Relaxed structures from a DFT study of Sc on Zn's site in MgZnSe2 (P-4m2)

They can include metastable forms and reference structures, such as a clean host or a free molecule. Learned potentials proposed many of the starting structures, and made any amorphous part.

A periodic cell (Mg12ScSe24Zn11, charge +1), relaxed in r2SCAN+rVV10:
48
Lattice="-4.0806 -8.1612 -5.8158 4.0806 -8.1612 5.8158 -8.1612 4.0806 5.8158" pbc="T T T"
Zn -6.205 -6.123 -2.88
Sc -2.039 -6.125 -2.899
Se -2.059 -12.264 -1.531
Se -2.042 -8.258 -1.481
Se -6.119 -8.159 -1.521
Se -6.106 -4.076 -1.533
Se -2.044 -3.989 -1.482
Mg -8.159 -8.163 0.004
Mg -4.121 -8.174 0.046
Mg -8.151 -4.115 -0.037
Mg -4.119 -4.066 0.049
Se -0.084 -14.282 1.481
Se -4.087 -10.216 1.534
Se -0.011 -10.226 1.526
Se -8.148 -6.118 1.524
Se -4.074 -6.119 1.527
Se -0.005 -6.122 1.516
Se -8.07 -2.036 1.487
Se -4.06 -2.019 1.533
Se -0.002 -2.019 1.532
Zn -6.129 -10.205 2.901
Zn -2.054 -10.192 2.907
Zn -10.194 -6.203 2.861
Zn -6.109 -6.128 2.91
Zn -2.034 -6.113 2.907
Zn -2.032 -2.044 2.925
Zn -6.037 -2.038 2.966
Se -6.12 -12.238 4.29
Se -6.117 -8.167 4.285
Se -2.03 -8.155 4.278
Se 2.023 -8.143 4.285
Se -6.12 -4.09 4.295
Se -2.045 -4.081 4.289
Se -6.124 0.013 4.301
Mg -0.009 -8.153 5.816
Mg -8.169 -8.13 5.762
Mg -4.066 -8.119 5.775
Mg -4.076 -4.075 5.817
Mg -0.015 -4.077 5.813
Mg -8.123 -4.095 5.853
Mg -8.126 0.014 5.858
Se -4.081 -6.119 7.339
Se -0.028 -6.116 7.333
Se -4.081 -2.039 7.336
Zn -2.049 -6.116 8.728
Zn -6.126 -6.043 8.677
Zn -6.119 -2.042 8.702
Mg -4.09 -4.113 11.584

A periodic cell (Mg12ScSe24Zn11, charge -1), relaxed in r2SCAN+rVV10:
48
Lattice="-4.0806 -8.1612 -5.8158 4.0806 -8.1612 5.8158 -8.1612 4.0806 5.8158" pbc="T T T"
Zn -6.072 -6.129 -2.925
Se -6.049 -4.084 -1.562
Se -1.968 -12.268 -1.51
Se -2.105 -8.396 -1.486
Se -6.069 -8.17 -1.546
Se -2.138 -3.87 -1.472
Mg -8.121 -4.137 -0.106
Mg -4.027 -12.242 -0.014
Mg -8.106 -8.164 -0.024
Mg -4.109 -8.198 0.048
Mg -12.19 -4.116 0.018
Mg -4.119 -3.955 0.134
Se -8.097 -2.053 1.283
Se 0.079 -14.295 1.537
Se 0.018 -10.122 1.457
Se -8.115 -6.118 1.505
Se -4.015 -6.123 1.505
Se 0.014 -2.128 1.461
Se -4.054 -10.232 1.558
Se 0.04 -6.119 1.614
Se -4.152 -2.003 1.659
Zn -10.204 -6.256 2.805
Zn -2.056 -2.042 2.809
Zn -6.112 -10.212 2.905
Zn -1.976 -10.18 2.898
Zn -6.073 -6.126 2.882
Zn -1.999 -6.108 2.951
Sc -9.913 -2.045 3.108
Zn -7.272 -2.041 3.765
Se -6.111 -12.249 4.254
Se -6.102 -8.168 4.254
Se -1.963 -8.159 4.299
Se 2.079 -8.141 4.322
Se -6.016 -4.179 4.303
Se -1.979 -4.061 4.296
Se -6.031 0.082 4.299
Mg -4.047 -8.112 5.735
Mg -8.131 -3.933 5.698
Mg -8.147 -0.138 5.704
Mg -8.099 -8.15 5.841
Mg -4.019 -4.085 5.811
Mg 0.052 -8.247 5.891
Se -4.049 -6.128 7.334
Se 0.058 -6.114 7.319
Se -4.06 -2.039 7.329
Zn -1.992 -6.124 8.695
Zn -6.129 -5.998 8.659
Zn -6.079 -2.052 8.755

A periodic cell (Mg12ScSe24Zn11, net moment 1 μB), relaxed in r2SCAN+rVV10:
48
Lattice="-4.0806 -8.1612 -5.8158 4.0806 -8.1612 5.8158 -8.1612 4.0806 5.8158" pbc="T T T"
Zn -6.229 -6.124 -2.904
Sc -2.063 -6.128 -2.916
Se -2.068 -12.281 -1.545
Se -2.051 -8.315 -1.461
Se -6.124 -8.163 -1.521
Se -6.121 -4.079 -1.536
Se -2.059 -3.935 -1.469
Mg -8.158 -8.158 0.004
Mg -4.105 -8.175 0.031
Mg -8.152 -4.087 -0.02
Mg -4.109 -4.054 0.03
Mg -0.002 -4.058 0.017
Se -0.182 -14.28 1.449
Se -4.098 -10.217 1.536
Se -0.023 -10.22 1.513
Se -8.145 -6.118 1.521
Se -4.081 -6.114 1.523
Se -0.006 -6.12 1.501
Se -8.006 -2.032 1.469
Se -4.033 -2.015 1.536
Se 0.018 -2.018 1.518
Zn -6.133 -10.204 2.909
Zn -2.054 -10.2 2.9
Zn 2.013 -10.136 2.881
Zn -10.191 -6.196 2.89
Zn -6.114 -6.118 2.913
Zn -2.032 -6.114 2.89
Zn -6.035 -2.029 2.933
Zn -2.003 -2.037 2.906
Se -6.134 -12.234 4.3
Se -6.121 -8.162 4.29
Se -2.031 -8.152 4.261
Se 2.004 -8.129 4.266
Se -6.112 -4.082 4.298
Se -2.037 -4.08 4.274
Se -6.125 0.013 4.309
Mg -8.19 -8.151 5.77
Mg -0.014 -8.151 5.814
Mg 4.04 -8.17 5.774
Mg -4.059 -8.143 5.786
Mg -8.149 -4.099 5.828
Mg -4.066 -4.082 5.811
Mg -0.012 -4.084 5.812
Se -4.101 -6.119 7.334
Se -0.08 -6.117 7.339
Se -4.079 -2.042 7.333
Zn -2.088 -6.116 8.738
Zn -6.125 -2.042 8.696

A periodic cell (Mg24ScSe48Zn23, charge +1), relaxed in r2SCAN+rVV10:
96
Lattice="0 8.1612 11.6317 8.1612 -12.2419 0 8.1612 12.2419 0" pbc="T T T"
Mg 8.171 -0.007 0.001
Se 8.073 -10.204 1.47
Se 8.159 -6.129 1.529
Se 4.088 -2.037 1.531
Se 8.166 -2.042 1.527
Se 12.244 -2.039 1.526
Se 4.169 2.041 1.48
Se 8.182 2.04 1.519
Se 12.226 2.039 1.516
Se 4.088 6.115 1.528
Se 8.166 6.118 1.522
Se 12.241 6.117 1.52
Se 8.161 10.204 1.53
Zn 6.111 -6.114 2.9
Zn 10.204 -6.027 2.864
Zn 6.135 -2.053 2.905
Zn 10.205 -2.027 2.9
Sc 2.038 2.039 2.914
Zn 6.217 2.042 2.95
Zn 10.204 2.036 2.92
Zn 14.191 2.039 2.943
Zn 6.135 6.13 2.902
Zn 10.204 6.1 2.897
Zn 10.206 10.099 2.868
Zn 6.114 10.191 2.903
Se 6.124 -4.085 4.284
Se 10.203 -4.058 4.294
Se 6.117 -0.006 4.284
Se 10.205 0 4.291
Se 14.292 -0.006 4.282
Se 6.118 4.086 4.284
Se 10.204 4.074 4.287
Se 14.29 4.085 4.281
Se 2.043 4.177 4.34
Se 10.204 8.13 4.292
Se 6.125 8.161 4.284
Se 10.204 12.141 4.339
Mg 8.157 -4.073 5.813
Mg 8.169 -0.001 5.82
Mg 12.241 -0.001 5.818
Mg 8.171 4.084 5.82
Mg 12.239 4.081 5.817
Mg 8.158 8.148 5.811
Mg 12.249 8.145 5.811
Mg 4.089 8.17 5.811
Mg 4.13 -0.025 5.866
Mg 4.13 4.106 5.867
Mg 16.274 4.103 5.864
Mg 8.114 12.216 5.866
Se 8.161 -2.041 7.342
Se 4.069 2.041 7.333
Se 8.161 2.04 7.341
Se 12.249 2.039 7.342
Se 8.164 6.119 7.343
Se 12.244 6.115 7.343
Se 4.087 10.202 7.34
Se 8.166 10.178 7.347
Se 12.237 10.176 7.344
Se 8.175 14.282 7.332
Se 8.165 -6.103 7.353
Se 4.079 6.143 7.354
Zn 6.12 -2.046 8.711
Zn 10.206 -2.042 8.707
Zn 6.12 2.042 8.715
Zn 10.205 2.043 8.718
Zn 2.042 6.123 8.732
Zn 6.129 6.119 8.721
Zn 10.203 6.118 8.722
Zn 14.278 6.119 8.722
Zn 6.123 10.195 8.718
Zn 10.202 10.192 8.729
Zn 6.127 14.285 8.719
Zn 10.202 14.28 8.735
Se 6.105 -0.005 10.087
Se 10.206 -0.009 10.105
Se 2.044 4.083 10.106
Se 6.122 4.078 10.098
Se 10.204 4.077 10.106
Se 14.286 4.079 10.1
Se 2.046 8.174 10.113
Se 6.139 8.16 10.1
Se 10.202 8.155 10.104
Se 14.267 8.163 10.097
Se 6.142 12.239 10.091
Se 10.204 12.236 10.098
Mg 8.144 0.046 11.576
Mg 4.087 4.073 11.626
Mg 8.161 4.087 11.626
Mg 12.245 4.089 11.627
Mg 4.105 8.115 11.586
Mg 16.304 8.11 11.579
Mg 12.233 8.154 11.629
Mg 8.172 12.245 11.628
Mg 12.236 12.244 11.626
Mg 4.104 12.288 11.581
Mg 8.161 16.315 11.626

A periodic cell (Mg12ScSe24Zn11, charge +1), relaxed in HSE06:
48
Lattice="-4.0806 -8.1612 -5.8158 4.0806 -8.1612 5.8158 -8.1612 4.0806 5.8158" pbc="T T T"
Zn -6.205 -6.123 -2.877
Sc -2.039 -6.125 -2.899
Se -2.06 -12.264 -1.526
Se -2.042 -8.258 -1.476
Se -6.119 -8.159 -1.516
Se -6.105 -4.076 -1.527
Se -2.044 -3.989 -1.477
Mg -8.158 -8.163 0.003
Mg -4.122 -8.174 0.046
Mg -8.15 -4.116 -0.037
Mg -4.12 -4.066 0.049
Se -0.085 -14.282 1.476
Se -4.086 -10.217 1.528
Se -0.012 -10.226 1.521
Se -8.149 -6.118 1.519
Se -4.073 -6.12 1.522
Se -0.006 -6.122 1.512
Se -8.071 -2.036 1.482
Se -4.059 -2.02 1.528
Se -0.003 -2.019 1.527
Zn -6.128 -10.204 2.9
Zn -2.054 -10.192 2.909
Zn -10.194 -6.204 2.861
Zn -6.109 -6.127 2.909
Zn -2.034 -6.113 2.909
Zn -2.033 -2.044 2.927
Zn -6.037 -2.037 2.965
Se -6.119 -12.237 4.295
Se -6.116 -8.167 4.29
Se -2.029 -8.156 4.283
Se 2.023 -8.143 4.29
Se -6.12 -4.089 4.3
Se -2.045 -4.081 4.294
Se -6.124 0.013 4.306
Mg -0.01 -8.153 5.816
Mg -8.169 -8.13 5.762
Mg -4.065 -8.119 5.775
Mg -4.074 -4.076 5.817
Mg -0.016 -4.077 5.814
Mg -8.122 -4.095 5.853
Mg -8.126 0.014 5.858
Se -4.082 -6.119 7.334
Se -0.027 -6.116 7.328
Se -4.082 -2.039 7.331
Zn -2.049 -6.115 8.727
Zn -6.126 -6.044 8.677
Zn -6.119 -2.042 8.702
Mg -4.09 -4.113 11.584

A periodic cell (Mg12ScSe24Zn11, charge -1), relaxed in HSE06:
48
Lattice="-4.0806 -8.1612 -5.8158 4.0806 -8.1612 5.8158 -8.1612 4.0806 5.8158" pbc="T T T"
Zn -6.064 -6.132 -2.924
Se -1.962 -12.264 -1.499
Se -2.114 -8.388 -1.481
Se -6.075 -8.177 -1.547
Se -6.052 -4.092 -1.543
Se -2.138 -3.88 -1.478
Mg -8.135 -4.144 -0.108
Mg -4.025 -12.243 -0.013
Mg -8.104 -8.165 -0.021
Mg -4.116 -8.193 0.047
Mg -12.194 -4.116 0.028
Mg -4.115 -3.945 0.137
Se -8.122 -2.057 1.277
Se 0.011 -10.115 1.449
Se 0.093 -14.293 1.542
Se -4.051 -10.226 1.549
Se -8.113 -6.12 1.498
Se -4.014 -6.116 1.499
Se 0.024 -2.135 1.45
Se 0.039 -6.114 1.597
Se -4.17 -2 1.67
Zn -10.201 -6.253 2.809
Zn -2.055 -2.044 2.793
Zn -6.106 -10.215 2.909
Zn -1.975 -10.19 2.904
Zn -6.071 -6.126 2.881
Zn -1.997 -6.101 2.951
Sc -9.909 -2.047 3.123
Zn -7.246 -2.041 3.74
Se -6.127 -12.255 4.261
Se -6.105 -8.167 4.258
Se -1.963 -8.158 4.302
Se 2.087 -8.138 4.328
Se -6.012 -4.177 4.311
Se -1.982 -4.046 4.301
Se -6.027 0.087 4.306
Mg -4.047 -8.115 5.736
Mg -8.137 -3.933 5.694
Mg -8.153 -0.137 5.692
Mg -8.093 -8.147 5.848
Mg -4.017 -4.085 5.816
Mg 0.056 -8.257 5.892
Se -4.053 -6.133 7.331
Se 0.063 -6.122 7.311
Se -4.055 -2.039 7.328
Zn -1.992 -6.125 8.689
Zn -6.134 -6 8.658
Zn -6.079 -2.048 8.755

A periodic cell (Mg12ScSe24Zn11, net moment 1 μB), relaxed in HSE06 with forces of up to 0.12 eV/Å left:
48
Lattice="-4.0806 -8.1612 -5.8158 4.0806 -8.1612 5.8158 -8.1612 4.0806 5.8158" pbc="T T T"
Zn -6.207 -6.13 -2.915
Sc -2.045 -6.122 -2.911
Se -2.062 -12.278 -1.538
Se -2.038 -8.292 -1.456
Se -6.112 -8.155 -1.506
Se -6.105 -4.093 -1.531
Se -2.044 -3.949 -1.463
Mg -0.025 -12.244 -0.037
Mg -8.155 -8.157 0.007
Mg -4.088 -8.181 0.036
Mg -8.139 -4.086 -0.019
Mg -4.092 -4.053 0.029
Mg 0.004 -4.048 0.024
Se -0.148 -14.284 1.459
Se -4.098 -10.223 1.541
Se -0.004 -10.233 1.516
Se -8.144 -6.113 1.523
Se -4.073 -6.115 1.514
Se -0.004 -6.119 1.485
Se -8.011 -2.033 1.467
Se -4.024 -2.015 1.535
Se 0.029 -2.01 1.528
Zn -6.132 -10.209 2.923
Zn -2.042 -10.211 2.904
Zn 2.022 -10.147 2.898
Zn -10.182 -6.176 2.906
Zn -6.107 -6.118 2.913
Zn -2.026 -6.11 2.889
Zn -6.038 -2.025 2.924
Zn -1.995 -2.029 2.919
Se -6.129 -12.24 4.318
Se -6.119 -8.163 4.302
Se -2.028 -8.154 4.263
Se 2.013 -8.129 4.275
Se -6.114 -4.076 4.298
Se -2.034 -4.079 4.287
Se -6.125 0.008 4.316
Mg -0.01 -8.154 5.812
Mg 4.045 -8.166 5.785
Mg -4.054 -8.148 5.787
Mg -8.143 -4.108 5.833
Mg -4.069 -4.083 5.812
Mg -0.006 -4.088 5.818
Se -4.102 -6.124 7.33
Se -0.074 -6.123 7.338
Se -4.076 -2.043 7.331
Zn -2.086 -6.118 8.74
Zn -6.128 -2.042 8.695

A periodic cell (Mg12ScSe24Zn11, charge +1), relaxed in DD-RSH-CAM with forces of up to 0.20 eV/Å left:
48
Lattice="-4.0806 -8.1612 -5.8158 4.0806 -8.1612 5.8158 -8.1612 4.0806 5.8158" pbc="T T T"
Zn -6.194 -6.123 -2.88
Sc -2.04 -6.122 -2.904
Se -2.058 -12.257 -1.514
Se -6.117 -8.158 -1.503
Se -2.043 -8.219 -1.474
Se -6.105 -4.079 -1.512
Se -2.043 -4.026 -1.474
Mg -8.157 -8.162 0.004
Mg -4.12 -8.174 0.044
Mg -8.151 -4.112 -0.034
Mg -4.116 -4.068 0.046
Se -0.051 -14.283 1.474
Se -4.086 -10.215 1.515
Se -0.009 -10.223 1.508
Se -8.15 -6.116 1.506
Se -4.072 -6.12 1.507
Se -0.008 -6.122 1.496
Se -8.105 -2.036 1.48
Se -4.065 -2.022 1.515
Se 0 -2.02 1.514
Zn -6.129 -10.205 2.9
Zn -2.052 -10.195 2.908
Zn -10.194 -6.19 2.868
Zn -6.109 -6.127 2.909
Zn -2.035 -6.114 2.911
Zn -2.034 -2.042 2.924
Zn -6.048 -2.034 2.958
Se -6.12 -12.236 4.312
Se -6.118 -8.168 4.305
Se -2.031 -8.159 4.297
Se 2.024 -8.149 4.302
Se -6.121 -4.086 4.31
Se -2.043 -4.08 4.306
Se -6.124 0.013 4.317
Mg -0.009 -8.152 5.817
Mg -8.17 -8.133 5.767
Mg -4.067 -8.122 5.777
Mg -8.124 -4.095 5.85
Mg -4.074 -4.078 5.815
Mg -0.013 -4.079 5.814
Mg -8.127 0.013 5.854
Se -4.085 -6.122 7.321
Se -0.021 -6.117 7.32
Se -4.083 -2.04 7.317
Zn -6.127 -6.056 8.683
Zn -2.049 -6.113 8.725
Zn -6.121 -2.042 8.705
Mg -4.091 -4.112 11.587

A periodic cell (Mg12ScSe24Zn11, charge -1), relaxed in DD-RSH-CAM:
48
Lattice="-4.0806 -8.1612 -5.8158 4.0806 -8.1612 5.8158 -8.1612 4.0806 5.8158" pbc="T T T"
Zn -6.059 -6.133 -2.92
Se -1.957 -12.264 -1.478
Se -2.126 -8.388 -1.474
Se -6.074 -8.179 -1.533
Se -6.062 -4.088 -1.534
Se -2.158 -3.871 -1.461
Mg -8.141 -4.151 -0.11
Mg -4.021 -12.238 -0.014
Mg -8.098 -8.163 -0.016
Mg -12.191 -4.115 0.03
Mg -4.121 -8.198 0.05
Mg -4.135 -3.945 0.14
Se -8.14 -2.061 1.255
Se 0.008 -10.104 1.429
Se 0.007 -2.144 1.427
Se 0.109 -14.292 1.541
Se -4.053 -10.229 1.541
Se -8.115 -6.119 1.492
Se -4.011 -6.117 1.482
Se 0.042 -6.111 1.591
Se -4.192 -1.999 1.662
Zn -10.213 -6.258 2.806
Zn -2.066 -2.049 2.798
Zn -6.107 -10.215 2.913
Zn -1.974 -10.188 2.902
Zn -6.065 -6.125 2.879
Zn -1.998 -6.102 2.951
Sc -9.904 -2.043 3.133
Zn -7.183 -2.045 3.694
Se -6.128 -12.259 4.269
Se -6.103 -8.163 4.271
Se -1.963 -8.157 4.315
Se -6.006 -4.188 4.337
Se -1.976 -4.047 4.317
Se -6.019 0.096 4.326
Se 2.082 -8.141 4.353
Mg -4.044 -8.116 5.733
Mg -8.145 -3.917 5.685
Mg -8.159 -0.152 5.676
Mg -4.007 -4.086 5.82
Mg 0.048 -8.253 5.896
Mg -8.085 -8.144 5.854
Se -4.048 -6.136 7.317
Se 0.072 -6.116 7.292
Se -4.054 -2.038 7.316
Zn -1.984 -6.129 8.682
Zn -6.136 -5.995 8.654
Zn -6.075 -2.049 8.761

A periodic cell (Mg12ScSe24Zn11, net moment 1 μB), relaxed in DD-RSH-CAM with forces of up to 0.13 eV/Å left:
48
Lattice="-4.0806 -8.1612 -5.8158 4.0806 -8.1612 5.8158 -8.1612 4.0806 5.8158" pbc="T T T"
Zn -6.202 -6.13 -2.917
Sc -2.044 -6.122 -2.912
Se -2.064 -12.276 -1.524
Se -6.112 -8.154 -1.492
Se -6.103 -4.095 -1.518
Se -2.038 -8.287 -1.44
Se -2.043 -3.953 -1.446
Mg -0.026 -12.244 -0.036
Mg -8.155 -8.157 0.007
Mg -4.088 -8.182 0.036
Mg -8.137 -4.086 -0.019
Mg -4.091 -4.052 0.028
Mg 0.005 -4.047 0.024
Se -0.144 -14.285 1.443
Se -4.098 -10.224 1.527
Se -0.003 -10.233 1.503
Se -8.145 -6.113 1.509
Se -4.074 -6.115 1.498
Se -0.004 -6.119 1.468
Se -8.016 -2.033 1.451
Se -4.027 -2.014 1.521
Se 0.03 -2.01 1.514
Zn -6.132 -10.209 2.925
Zn -2.042 -10.211 2.904
Zn 2.022 -10.152 2.899
Zn -10.182 -6.171 2.908
Zn -6.107 -6.119 2.913
Zn -2.026 -6.11 2.888
Zn -6.043 -2.025 2.923
Zn -1.996 -2.028 2.919
Se -6.129 -12.24 4.335
Se -6.12 -8.163 4.318
Se -2.027 -8.153 4.276
Se 2.012 -8.131 4.289
Se -6.115 -4.076 4.312
Se -2.034 -4.079 4.302
Se -6.125 0.007 4.33
Mg -0.011 -8.154 5.813
Mg 4.044 -8.166 5.786
Mg -4.053 -8.149 5.787
Mg -8.144 -4.109 5.833
Mg -4.07 -4.083 5.811
Mg -0.006 -4.087 5.819
Se -4.102 -6.124 7.314
Se -0.072 -6.123 7.323
Se -4.076 -2.042 7.316
Zn -2.086 -6.117 8.741
Zn -6.129 -2.042 8.694
